According to r²SCAN+rVV10, NdPSe4 in P-1 has an electron effective mass of 0.87 m_e.

According to r2SCAN meta-GGA, BiMgO(AsO4) in P-1, triclinic has an electron effective mass of 1.10 m_e.

According to r2SCAN meta-GGA, Rb2RhO4 in C2/m has an electron effective mass of 22.00 m_e.

At the r2SCAN meta-GGA level, NaBi(CO3)2 in Pmc21 shows an electron effective mass of 1.20 m_e.

At the r2SCAN meta-GGA level, SrTeO3 in C2, monoclinic shows an electron effective mass of 11.00 m_e.

According to r2SCAN meta-GGA, FeGa2Se4 in I-4, tetragonal has an electron effective mass of 2.80 m_e.

At the r²SCAN+rVV10 level, C9H6N12S4Zn4 in R3m, rhombohedral shows an electron effective mass of 2.50 m_e.

At the r²SCAN+rVV10 level, Cs3Sr2Br5Cl2 in I4/mmm shows an electron effective mass of 0.42 m_e.

According to r²SCAN+rVV10, C7H4N4O3Zn in P21/c, monoclinic has an electron effective mass of 3.80 m_e.

According to r²SCAN+rVV10, RbAc2US6 in R3, rhombohedral has an electron effective mass of 11.00 m_e.

At the r2SCAN meta-GGA level, RuP3O9 in P21/c, monoclinic shows an electron effective mass of 10.00 m_e.

According to r²SCAN+rVV10, Cs2CdI2Cl2 in I4/mmm, tetragonal has an electron effective mass of 0.46 m_e.

At the r2SCAN meta-GGA level, CoSbP in P21/c, monoclinic shows an electron effective mass of 0.94 m_e.

According to r2SCAN meta-GGA, RbAl(SeO4)2 in P-3m1 has an electron effective mass of 0.52 m_e.

According to r²SCAN+rVV10, Cs2CaBr3Cl in Immm, orthorhombic has an electron effective mass of 0.40 m_e.

At the r2SCAN meta-GGA level, Cs3Ba4(CO3)3F5 in P63mc, hexagonal shows an electron effective mass of 1.60 m_e.

According to r2SCAN meta-GGA, Li2TaNbS4 in P-6m2 has an electron effective mass of 0.62 m_e.

At the r2SCAN meta-GGA level, AgTa3O8 in P21/c, monoclinic shows an electron effective mass of 3.50 m_e.

At the r2SCAN meta-GGA level, PrRuO3 in Pnma shows an electron effective mass of 2.70 m_e.

According to r²SCAN+rVV10, CH5B9Br5Cs in P4/nmm, tetragonal has an electron effective mass of 0.88 m_e.

According to r2SCAN meta-GGA, NaAgSiF6 in P312, trigonal has an electron effective mass of 0.66 m_e.

At the r2SCAN meta-GGA level, ponomarevite (K4Cu4OCl10) shows an electron effective mass of 29.00 m_e.

At the r²SCAN+rVV10 level, CaY2Po4 in P2/m, monoclinic shows an electron effective mass of 0.37 m_e.

According to r²SCAN+rVV10, Pb2InPuBr8 in P2/m, monoclinic has an electron effective mass of 14.00 m_e.